quartz (SiO2) [No. 154], Ga substituting for Si paired with P substituting for Si (GaSi–PSi), charge 0, C1 symmetry, atom: the defect's P, with 4 O as neighbours by HSE06 at r2SCAN's lattice => Einstein frequency along the stiffest axis (all other atoms fixed) 842 cm^-1
diamond cubic Si [Fd-3m], Te on Si's site next to interstitial N, charge +1, Cs symmetry, atom: the defect's N, with 3 Si as neighbours by DFT (r2SCAN) => Einstein frequency along the stiffest axis (all other atoms fixed) 946 cm^-1, Einstein wavenumber along the intermediate principal axis (all other atoms fixed) 577 cm^-1, lowest principal Einstein frequency of the atom with the rest of the lattice held fixed 248 cm^-1
4H-SiC, interstitial N atom paired with an interstitial O atom (N_i–O_i), 4H polytype, charge -1, Cs symmetry, atom: the defect's N, with 1 C and 2 Si as neighbours by DFT (r2SCAN) => Einstein frequency along the stiffest axis (all other atoms fixed) 1106 cm^-1, Einstein wavenumber along the intermediate principal axis (all other atoms fixed) 825 cm^-1, lowest principal Einstein frequency of the atom with the rest of the lattice held fixed 332 cm^-1
m-HfO2, C substituting for O paired with N substituting for O (CO–NO), charge +1, at a 3-fold site of O, C1 symmetry, atom: the defect's N, with 1 C and 3 Hf as neighbours by DFT (r2SCAN) => Einstein frequency along the stiffest axis (all other atoms fixed) 996 cm^-1, Einstein wavenumber along the intermediate principal axis (all other atoms fixed) 575 cm^-1, lowest principal Einstein frequency of the atom with the rest of the lattice held fixed 396 cm^-1
β-Si3N4 [No. 176], C substituting for Si paired with a vacancy on the N sublattice (CSi–VN), charge 0, Cs symmetry, atom: the defect's C, with 3 N as neighbours by HSE06 at r2SCAN's lattice => Einstein frequency along the stiffest axis (all other atoms fixed) 942 cm^-1
α-Al2O3 [No. 167], N substituting for O paired with a vacancy on the Al sublattice (NO–VAl), charge +4, C1 symmetry, atom: the defect's N, with 3 O as neighbours by DFT (r2SCAN) => Einstein frequency along the stiffest axis (all other atoms fixed) 1316 cm^-1, Einstein wavenumber along the intermediate principal axis (all other atoms fixed) 1041 cm^-1, lowest principal Einstein frequency of the atom with the rest of the lattice held fixed 546 cm^-1